DFT results

## MoF3 (Pm-3m)
DFT (PBE) results
density: 3.69 g/cm³
cohesive energy: 4.67 eV/atom
experimental value: MoF3 (VF3 type, rhombohedral, R-3c): density = 4.64 g/cm³ (powder, directly observed density, not X-ray)

## Na2BeSnSe4 (C2)
r2SCAN+rVV10 results
density: 4.05 g/cm³
cohesive energy: 3.47 eV/atom